Simulation summary

With PBEsol, we obtain for K4FrBr5 (Immm, #71) (under uniaxial strain of +2.4% in the [010] direction) a frequency of the lowest Γ-point optical mode (negative values denote imaginary frequencies) of 25.72 cm^-1, a mean high-frequency relative permittivity of 2.629 and a n_∞ (orientational average) of 1.621.
With rVV10, we obtain for Al2GaZr (I4/mmm, #139) a frequency of the lowest Γ-point optical mode (negative values denote imaginary frequencies) of 72.86 cm^-1.
With HSE06+D3(BJ), we obtain for sulfur trioxide (P21/c, #14) (+2.25% equibiaxial strain in (001)) a frequency of the lowest Γ-point optical mode (negative values denote imaginary frequencies) of 39.72 cm^-1.
With MACE-MPA-0 (machine-learned potential), we obtain for InB3AsBi3 (Amm2, #38) a frequency of the lowest Γ-point optical mode (negative values denote imaginary frequencies) of 51.20 cm^-1.
Calculations on wurtzite GaP (P63mc) (at 2 GPa) with r2SCAN+D4 yield a frequency of the lowest Γ-point optical mode (negative values denote imaginary frequencies) of 78.74 cm^-1, a mean high-frequency relative permittivity of 9.070 and a n_∞ (orientational average) of 3.012. As measured, GaP (F-43m) at ambient pressure has an electronic permittivity of 9.075 (single crystal). As measured, GaP (zincblende, F-43m) at ambient pressure has a refractive index of 3.36 (300 K).
With r2SCAN+rVV10, we obtain for W4Se5Te3 (P3m1) (+3% uniaxial strain along [1-100], other dimensions held) a frequency of the lowest Γ-point optical mode (negative values denote imaginary frequencies) of 13.18 cm^-1.
Calculations on TaNi (P4/mmm) (on the lattice of TaPt) with SevenNet-l3i5 (machine-learned potential) yield a frequency of the lowest Γ-point optical mode (negative values denote imaginary frequencies) of 88.53 cm^-1.
Calculations on Ti3As4 (Pnma, #62) with r2SCAN yield a frequency of the lowest Γ-point optical mode (negative values denote imaginary frequencies) of 47.36 cm^-1.
With r2SCAN, we obtain for TiHfSi2S8 (I-4m2, #119) (under uniaxial strain of -2.25% in the [100] direction) a frequency of the lowest Γ-point optical mode (negative values denote imaginary frequencies) of -57.06 cm^-1, a mean high-frequency relative permittivity of 9.644 and a n_∞ (orientational average) of 3.106.
Calculations on FeMn3Co4 (Im-3m, #229) with HSE06 yield a frequency of the lowest Γ-point optical mode (negative values denote imaginary frequencies) of -58.64 cm^-1.
Calculations on C2ClNO (P-1) with r2SCAN+D3(BJ) yield a frequency of the lowest Γ-point optical mode (negative values denote imaginary frequencies) of 55.86 cm^-1.
Calculations on Ga5PAs3Sb (R3m) (+0.75% uniaxial strain along [11-20]) with PBEsol yield a frequency of the lowest Γ-point optical mode (negative values denote imaginary frequencies) of 37.53 cm^-1.
Calculations on Cd5S3Se2 (I-4m2, #119) (ε = +2% along [001], all other strain components zero) with r2SCAN yield a frequency of the lowest Γ-point optical mode (negative values denote imaginary frequencies) of 37.25 cm^-1.
Calculations on 2-manganese tetraphosphide (P-1, #2) (-2% equibiaxial strain in (010)) with HSE06 yield a frequency of the lowest Γ-point optical mode (negative values denote imaginary frequencies) of 175.3 cm^-1.
Calculations on HfBi2CaO6 (R3, #146) (at a pressure of 6 GPa) with PBEsol yield a frequency of the lowest Γ-point optical mode (negative values denote imaginary frequencies) of 89.18 cm^-1, a mean high-frequency relative permittivity of 5.855, a n_∞ (orientational average) of 2.420 and a Δn (n_e − n_o) of -0.083.
Calculations on mercury(II) cyanamide (P21/c, #14) (under uniaxial strain of +2.4% in the [001] direction) with r2SCAN+rVV10 yield a frequency of the lowest Γ-point optical mode (negative values denote imaginary frequencies) of 31.73 cm^-1.
Calculations on Ga2Zr (P6/mmm, #191) (under +1.5% shear between [0001] and [11-20]) with SOGGA yield a frequency of the lowest Γ-point optical mode (negative values denote imaginary frequencies) of 45.20 cm^-1.
Calculations on Pt7PdGe2 (Cm, #8) with SevenNet-0 (machine-learned potential) yield a frequency of the lowest Γ-point optical mode (negative values denote imaginary frequencies) of 26.22 cm^-1.
Calculations on ScFeF6 (R-3, #148) with MACE-MPA-0 (machine-learned potential) yield a frequency of the lowest Γ-point optical mode (negative values denote imaginary frequencies) of 62.69 cm^-1.
Calculations on ZrSe5 (Cmcm, #63) (under uniaxial strain of -0.8% in the [001] direction) with optPBE-vdW (remark: doubtful) yield a frequency of the lowest Γ-point optical mode (negative values denote imaginary frequencies) of 17.92 cm^-1.
With PBEsol, we obtain for Ru3Al5 (Cmm2) (remark: doubtful: it relaxed to a cell whose proportions differ from the given one's by over 8%) a frequency of the lowest Γ-point optical mode (negative values denote imaginary frequencies) of -36.32 cm^-1.
Calculations on CaCoS2O8 (C2/m) with PBEsol yield a frequency of the lowest Γ-point optical mode (negative values denote imaginary frequencies) of -31.55 cm^-1.
With HSE06, we obtain for AlGaSc3N5 (I4mm, #107) (keeping the Sc3InAlN5 lattice) a frequency of the lowest Γ-point optical mode (negative values denote imaginary frequencies) of -133.1 cm^-1.
With PET-OMat-S (machine-learned potential), we obtain for SnCuHf (P63mc, #186) a frequency of the lowest Γ-point optical mode (negative values denote imaginary frequencies) of 93.18 cm^-1.
Calculations on 8H-silicon carbide (under uniaxial strain of -1.5% in the [0001] direction) with PBEsol yield a frequency of the lowest Γ-point optical mode (negative values denote imaginary frequencies) of 110.3 cm^-1, an isotropic average of the lattice thermal conductivity tensor at 300 K of 368.8 W/m-K, a κ_L perpendicular to c at 300 K of 416.9 W/m-K, a lattice thermal conductivity in the c direction at 300 K of 272.5 W/m-K and an average lattice thermal conductivity of the isotopically pure crystal at 300 K of 418.8 W/m-K. As measured, SiC (6H, P63mc) has a thermal conductivity of 4.9 W/(cm K) (single crystal, in the basal plane, 300 K, n-type, N impurity 1e17 per cm3, longitudinal heat flow). As measured, unstrained SiC (6H, P63mc) has a thermal conductivity of 273 W/(m K) (single crystal, along c, 300 K, semi-insulating). As measured, unstrained SiC (α, P63mc) has a thermal conductivity of 500 W/(m K) (298 K).
Calculations on Zn3Au2CuPd6 (Cmmm, #65) (at a pressure of 10 GPa) with PET-OMat-S (machine-learned potential) yield a frequency of the lowest Γ-point optical mode (negative values denote imaginary frequencies) of 74.26 cm^-1.
With PBEsol, we obtain for CdHgC4N4S4 (I-4, #82) (keeping the HgZnC4N4S4 lattice) a frequency of the lowest Γ-point optical mode (negative values denote imaginary frequencies) of 30.31 cm^-1, a mean high-frequency relative permittivity of 3.477, a n_∞ (orientational average) of 1.865 and a Δn (n_e − n_o) of -0.150. Measurements on unstrained CdHgC4N4S4 (I-4) find a refractive index of 2.073 (single crystal, at 435.8 nm, in the basal plane, 293 K).
With PBEsol, we obtain for W6MoRh (Cmmm) a frequency of the lowest Γ-point optical mode (negative values denote imaginary frequencies) of -33.75 cm^-1.
Calculations on InCdCuS3 (Cm, #8) with LDA yield a frequency of the lowest Γ-point optical mode (negative values denote imaginary frequencies) of 54.16 cm^-1.
Calculations on In2AgCa3 (P4/mmm, #123) with PBEsol yield a frequency of the lowest Γ-point optical mode (negative values denote imaginary frequencies) of 61.96 cm^-1.
Calculations on Ge2SeTe (R-3m, #166) with r2SCAN yield a frequency of the lowest Γ-point optical mode (negative values denote imaginary frequencies) of -118.6 cm^-1.
Calculations on In4AsPSb2 (I-4, #82) (under uniaxial strain of +1% in the [001] direction) with MACE-MPA-0+D3(BJ) (machine-learned potential) yield a frequency of the lowest Γ-point optical mode (negative values denote imaginary frequencies) of 41.32 cm^-1.